rev-vdW-DF2 gives the reaction Al(EtCp)Cl* → AlCl* + (EtCp)* on Al/Ru-terminated RuAl(110) (remark: this method missed its lab check; an adsorbate's ring lies on the surface, and has nearly left its metal) an activation barrier relative to the adsorbed reactant of 0.11 eV. rev-vdW-DF2 gives Rh(CH2CHCH2)(CO)2* dissociation to Rh(CH2CHCH)(CO)2* + H* on NH/Rh(111) with 6.0 NH species/nm² (1.01 nm² cell) (remark: this method missed its lab check on clean surfaces' barriers; the layer rearranges into a higher form than its reference, and a lower one may exist) an activation barrier relative to the adsorbed reactant of 0.92 eV, a transition-state energy relative to the gas-phase reactant of -1.46 eV and a ΔEa,app (covered − clean), with gas-phase reference states of 1.12 eV. r²SCAN+rVV10//rev-vdW-DF2 gives RuOF4* dissociation to RuF4* + O* on C2H5/Ru(0001) with 4.9 C2H5 species/nm² (1.02 nm² cell) (remark: the same calculation in rev-vdW-DF2 missed its lab check on clean surfaces' barriers; the layer has a lower arrangement that the search missed; the saddle has no imaginary mode on a rigid slab; the search may have missed a lower arrangement of the layer) an activation barrier relative to the adsorbed reactant of 0.24 eV and a ΔEa,app (covered − clean), with gas-phase reference states of 0.02 eV. RPBE//rev-vdW-DF2 predicts that the reaction ScCp3* → Sc(cyclo[CCHCHCHCH])Cp2* + H* on Sc/Si-terminated ScSi(010) (axes c < a < b) (remark: an adsorbate's ring lies on the surface, and has nearly left its metal) has an activation barrier relative to the adsorbed reactant of 0.56 eV. rev-vdW-DF2 predicts that the reaction Ti(CH3CH(CH3)O)4* → Ti(CH3CH(CH3)O)3* + CH3CH(CH3)O* on Si-terminated C54-TiSi2(111) precovered with 3.3 N(CH3)2 per nm² (1.82 nm² cell) (remark: this method missed its lab check on clean surfaces' barriers; only an estimate, as no saddle converged) has an activation barrier relative to the adsorbed reactant of 2.00 eV and a transition-state energy relative to the gas-phase reactant of 1.15 eV. RPBE//rev-vdW-DF2 predicts that the reaction cyclo[C(CH3)(NCH3)N(CH3)Si]* → SiC(CH3)(NCH3)2* on Co(0001) (remark: an earlier saddle may be higher; only an estimate, as no saddle converged) has an activation barrier relative to the adsorbed reactant of 0.92 eV. optB88-vdW//rev-vdW-DF2 predicts that CHCCHCHC(a) → CCHCHC(a) + CH(a) at the Al-terminated Ni2Al3(10-11) surface (remark: the same calculation in rev-vdW-DF2 missed its lab check) has an activation barrier relative to the adsorbed reactant of 1.40 eV. rev-vdW-DF2 gives the reaction CNH* → CN* + H* on Al-terminated D023-ZrAl3(110) (remark: this method missed its lab check) an activation barrier relative to the adsorbed reactant of 0.94 eV. optB88-vdW//rev-vdW-DF2 gives the reaction CH3CH* → CH3* + CH* on Al-terminated NiAl(100) (remark: the same calculation in rev-vdW-DF2 missed its lab check) an activation barrier relative to the adsorbed reactant of 1.97 eV. r²SCAN+rVV10//rev-vdW-DF2 predicts that the reaction HCOOH* → COOH* + H* on Mo(321) precovered with 2.4 (Cp) per nm² (1.67 nm² cell) (remark: the same calculation in rev-vdW-DF2 missed its lab check on clean surfaces' barriers; the layer has a lower arrangement that the search missed; the barrier may be far too high, as the path may not begin at the reactant's lowest pose) has an activation barrier relative to the adsorbed reactant of 0.67 eV and a reverse activation barrier from the separately adsorbed products of 1.03 eV. optB88-vdW//rev-vdW-DF2 predicts that the dissociation of adsorbed HCOOH into HCOO* and H* on Ir(111) bearing 1.9 hexafluoroacetylacetonate per nm² (1.61 nm² cell, hfac: hexafluoroacetylacetonate) (remark: the same calculation in rev-vdW-DF2 missed its lab check on clean surfaces' barriers) has an activation barrier relative to the adsorbed reactant of 0.47 eV and a reverse activation barrier from the separately adsorbed products of 1.05 eV. rev-vdW-DF2 gives the reaction CH3C* → CH3* + C* on Ni/Si-terminated NiSi(010) (axes b < a < c) (remark: this method missed its lab check; the barrier may be too low, as DFT didn't follow the whole path) an activation barrier relative to the adsorbed reactant of 1.34 eV.